First-principles data

The (11-1) surface of Cs2Cu3Au3S4 (space group Cm) was studied in r2SCAN+rVV10, where its surface energy equals 0.3 J/m2.

Within DFT (r2SCAN), the (110) surface of ScCu4Au (space group F-43m) is found to have a surface energy of 1.7 J/m2.